Computed values

Task: estimate the r²SCAN+rVV10 result for face-centered cubic platinum(100) on cubic spinel zinc thioaluminate (100).
Answer: shortest distance across 2.23 Å

Task: estimate the r²SCAN+rVV10 result for rhodium(111) on β-YF3-type yttrium fluoride (001) (remark: this method failed a lab check: a work of adhesion's change between two substrates).
Answer: work of separation 0.790 J/m², work of adhesion (at most twice the metal's surface energy) 0.785 J/m² and contact angle 135 degrees

Q: What does r²SCAN+rVV10 with HSE06 band edges give for I41/amd YSi2(103) on P-3m1 HfS2(0001) (remark: this method failed a lab check: a barrier's change between two metals on one substrate)?
A: The electron barrier is 0.245 eV and the hole barrier is 1.60 eV.

Q: What does r²SCAN+rVV10 give for I41md NbAs(103) on Pnma Sr2Ge(001) (remark: this method failed a lab check: work of separation)?
A: The work of separation is 1.56 J/m².